KPN2 [Fd-3m] / HSE06 hybrid DFT / average volume per atom: 12.7 Å³/atom
AlPd3CoNi [No. 187], at the lattice parameters of NiAuPd3Al / LDA+SOC / magnetization M: 0.39 μB per atom